Calculations on Mg3OSe2 in Immm, no. 71 with r2SCAN meta-GGA yield a mass per unit volume of 4.116 g/cm^3, an avg. NN distance rNN of 2.408 Å, a length of lattice vector a of 3.495 Å, a unit-cell parameter b of 5.185 Å, a lattice parameter c of 10.99 Å and an average O-site bond length (6 nearest neighbors) of 2.366 Å.

With r2SCAN meta-GGA, we obtain for Ti4HfSiN2 in P-6m2, no. 187 a mass per unit volume of 6.551 g/cm^3, an avg. NN distance rNN of 2.274 Å, a length of lattice vector a of 3.006 Å, a lattice parameter c of 13.80 Å and an average Hf-site bond length (12 nearest neighbors) of 3.052 Å.